Calculated properties

Crystal  Space group  Theory  Result  experiment
Rb2TiNF3  Imm2, no. 44  r2SCAN meta-GGA  energy relative to the most stable decomposition products 179 meV atom⁻¹  -
NaPdGa  Pnma, no. 62  r2SCAN meta-GGA  energy relative to the most stable decomposition products 26 meV atom⁻¹; DOS at EF 0.33 per eV per atom  -
scheelite-type BaMoO4  I41/a  r2SCAN meta-GGA  energy relative to the most stable decomposition products -116 meV atom⁻¹  -
BiHg2F5  Pmc2_1, no. 26  r2SCAN meta-GGA  energy relative to the most stable decomposition products 46 meV atom⁻¹  -
Zr2Pd  I4/mcm, no. 140  r2SCAN meta-GGA  energy relative to the most stable decomposition products 15 meV atom⁻¹; DOS at EF 1.03 per eV per atom  -
lead(II) telluride  P6_3/mmc, no. 194  r2SCAN+rVV10  energy relative to the most stable decomposition products 40 meV atom⁻¹; E_coh 3.23 eV/atom  PbTe (Fm-3m): cohesive energy = 465 kJ/mol (heats of formation)
RbKO  P4/nmm, no. 129  r2SCAN meta-GGA  energy relative to the most stable decomposition products 23 meV atom⁻¹  -
Tl8B2Se6BrCl  R3m, no. 160  r2SCAN meta-GGA  energy relative to the most stable decomposition products 37 meV atom⁻¹  -
barium carbonate  P6_3mc, no. 186  r2SCAN meta-GGA  energy relative to the most stable decomposition products 17 meV atom⁻¹  -
Ba2SrCl6  P-62m  r2SCAN+rVV10  energy relative to the most stable decomposition products -4 meV atom⁻¹  -
SrCaPd2H4  P4/mmm  r2SCAN meta-GGA  energy relative to the most stable decomposition products 28 meV atom⁻¹  -
ZrNbAs  I4/mmm  r2SCAN+rVV10  energy relative to the most stable decomposition products 38 meV atom⁻¹; DOS at EF 0.49 per eV per atom  -
K11Na10Cl21  Imm2  r2SCAN+rVV10  energy relative to the most stable decomposition products 40 meV atom⁻¹  -
CuNbCl6  R3  r2SCAN+D4  energy relative to the most stable decomposition products 15 meV atom⁻¹  -
Ti2Ag2Al  I4/mmm, no. 139  r2SCAN meta-GGA  energy relative to the most stable decomposition products 131 meV atom⁻¹; E_coh 3.82 eV/atom; DOS at EF 0.21 per eV per atom  -
PtSiSb  P2_1/c, no. 14  r2SCAN meta-GGA  energy relative to the most stable decomposition products 9 meV atom⁻¹  -